Simulation summary

crystal; symmetry; case; functional; remark; result
LaSb₅O₁₂; R3̄m, #166; Bi-for-Sb substitution (Bi_Sb) (6-fold site), site fraction 1/10; r²SCAN+rVV10; -; "calculated maximum gap around the Fermi energy 2.645 eV; calculated energy of the lowest unoccupied state relative to the highest occupied state 2.645 eV"
Sb₂S₂Se; C2/m, #12; neutral missing Sb atom (V_Sb) (3-fold site), 30-site supercell, all Δμ = 0 relative to the elemental phases; HSE06+D3(BJ); doubtful: it includes the strain energy of another functional's geometry; formation energy 2.7 eV